compound; symmetry; system; theory; density of states within about 0.4 eV of the Fermi level [states/eV per atom]
cubic Ca₃GaO; Pm3̄m, No. 221; In(Ga), 1 of 8 replaced; r2SCAN; 0.513
Al8C3N4; R-3m; Ag substituting for Al (next to 3 C), 1 in 24; HSE06; 0.101
La2Pt3AgGe4; C222; -; HSE06; 0.353
V5Se4; I4/m; La substituting for V (12-fold site), 1 in 15; LDA; 0.907